Computed values

Q: What does TM give for CoPTe (Pca21)?
A: The computed bandgap energy is 0.4 eV.

Q: What does DFT-r2SCAN give for In2PSb (P-3m1)?
A: The computed bandgap energy is 0.0 eV.

Task: estimate the mBJ result for LiBaSr3Bi3O12 (R-3m).
Answer: computed bandgap energy 2.0 eV

Q: What does DFT-HSE06 give for the (100) face of Mg2ScSn3 (Cmmm) (9.0 Å film)?
A: The computed bandgap energy is 0.0 eV.

Q: What does HISS give for the (110) face of elpasolite Rb2NaCrF6 (5.9 Å film)?
A: The computed bandgap energy is 6.3 eV.

Task: estimate the DFT-PBEsol result for Ag2Al7 (P-31m).
Answer: computed bandgap energy 0.0 eV

Q: What does HSE03 give for MoRh2Cu (I4/mmm)?
A: The computed bandgap energy is 0.0 eV.

Task: estimate the DFT-PBEsol result for the (110) surface of Sc3AuGa2 (P4/mmm) (4.8 Å film).
Answer: computed bandgap energy 0.0 eV

Q: What does DFT (LDA) give for Zr2TiS4Se2 (Cm)?
A: The computed bandgap energy is 0.2 eV.

Task: estimate the r2SCAN+D3(BJ)+SOC result for HgB2C8N8 (P-3m1).
Answer: computed bandgap energy 5.0 eV

Task: estimate the DFT (LDA) result for a two-dimensional crystal of NbWTe4.
Answer: computed bandgap energy 0.0 eV

Q: What does DFT-HSE06 give for the (010) face of double perovskite MgLa2ZrO6 (8.6 Å film)?
A: The computed bandgap energy is 4.7 eV.

Q: What does DFT-HSE06 give for a (110) film of Cr3Pd2 (about 8 Å thick)?
A: The computed bandgap energy is 0.0 eV.

Task: estimate the r2SCAN+D3(BJ)-ATM+SOC result for Ta2TiMo5 (Fmmm).
Answer: computed bandgap energy 0.0 eV

Task: estimate the DFT-PBEsol result for Ca2BiSb2 (C2/m).
Answer: computed bandgap energy 0.0 eV

Q: What does r2SCAN+rVV10 give for NiCuSb2 (P-3m1)?
A: The computed bandgap energy is 0.0 eV.

Q: What does DFT (LDA) give for CsICl6 (R-3m)?
A: The computed bandgap energy is 1.7 eV.

Task: estimate the PBEsol+DMFT result for the (010) face of Ti2Cu3Al (Cmmm) (19.0 Å film).
Answer: computed bandgap energy 0.0 eV

Task: estimate the DFT-HSE06 result for the (100) face of Mg2InBi (Pmmn) (10.6 Å film).
Answer: computed bandgap energy 0.0 eV

Task: estimate the DFT-HSE06 result for the (010) face of PtNiGe2 (P21/m) (9.0 Å film).
Answer: computed bandgap energy 0.0 eV

Q: What does DFT (LDA) give for Co5CuAl6 (Cmmm)?
A: The computed bandgap energy is 0.0 eV.

Task: estimate the HSE12s result for Ga4Al2PSb4As (P1).
Answer: computed bandgap energy 1.1 eV

Q: What does DFT-HSE06 give for the (010) face of Sc2ZrCoCu2Al3 (Amm2) (17.0 Å film)?
A: The computed bandgap energy is 0.0 eV.

Q: What does HSE12s give for the (010) face of Sr6SeTe5 (C2/m) (6.9 Å film)?
A: The computed bandgap energy is 1.7 eV.